Simulation summary

crystal, symmetry, case, method, remark, result
AuGaGeSe4, I-4, -, MACE-MPA-0 (machine-learned potential), -, enthalpy of formation -0.33 eV atom⁻¹
SnO, Pmn21, "sheet, 2 layers", rVV10, -, average nearest-neighbour interatomic distance 2.165 Å; height difference Δz between the highest and lowest atoms 8.613 Å; mean interlayer d-spacing 5.919 Å
RuCuAl4, P4/mmm, "Cu_Al^{0} defect, 24-atom host supercell", GGA-PBE, -, average DOS within approximately ±0.4 eV of the Fermi level 0.383 states/eV per atom
ordered Sn0.75Ge0.25O2, Immm, "N_O defect (site 3 of 3), 1 of 16 replaced", AM05, doubtful, total spin moment per cell 1 μ_B
CoNi2Si6, P-3m1, -, r²SCAN, doubtful: it includes the strain energy of another functional's geometry, enthalpy of formation -0.40 eV atom⁻¹
Si4Ge3C, P-42m, at a (001) biaxial strain of -3%, GFN1-xTB (tight binding), -, average DOS within approximately ±0.4 eV of the Fermi level 0.237 states/eV per atom
ordered ZrS0.5Se1.5, Cm, "two-dimensional (2D) nanosheet, 2-layer", PBE0@PBE, -, computed minimum direct band gap 2.130 eV
TiO2, Fd-3m, "N_O defect, 1 of 16 replaced", GGA-PBEsol, -, total spin moment per cell 1 μ_B; largest local magnetic moment (spin contribution) 0.511 μ_B
BaSrTi2O6, Fm-3m, -, GGA-PBEsol, doubtful, harmonic average of the effective mass of holes over crystal directions 1.125 m₀
β-Y2Si2O7(110) slab, -, 10.8 Å slab, GGA-PBE, -, conduction band minimum below the vacuum level 2.10 eV
CoFe, -, "(001)-oriented slab, t_film ≈ 8 Å, surface ∥ parent {110}_cubic, outermost Fe → Mn", GGA-PBEsol, -, electron spin polarization in an energy window around EF -13.06 %; largest local magnetic moment (spin contribution) 2.491 μ_B
CoPt2NiSi4, Pm, -, GGA-PBE, -, average DOS within approximately ±0.4 eV of the Fermi level 0.288 states/eV per atom
ordered Sn0.125Ge0.25Si0.625, Cm, -, GGA-PBE, doubtful: the gap is so narrow that the bands may be inverted, harmonic average of the effective mass of holes over crystal directions 0.140 m₀
ordered Sc0.75Al0.25N, R-3m, "Si_Al defect, 1 of 4 replaced", r²SCAN, -, cell parameter a 3.098 Å; c lattice constant 30.45 Å; average distance from the impurity site to the 6 nearest atoms 2.037 Å; atomic volume change ΔΩ/Ω0 -1.036 %
Ba2S3, I41md, -, WC, doubtful: it includes the strain energy of another functional's geometry, enthalpy of formation -1.71 eV atom⁻¹
ordered InP0.375As0.25Sb0.375, Pm, -, GGA-PBEsol, -, enthalpy of formation -0.11 eV atom⁻¹